Computed values

At the r2SCAN level, Ti substituting for In (next to 3 As and 1 Sb) in In8As7Sb (space group P-4m2) (1 in 16) shows a calculated largest spacing between adjacent energy levels near the Fermi level of 0.401 eV and a calculated occupied-unoccupied gap of 0.000 eV.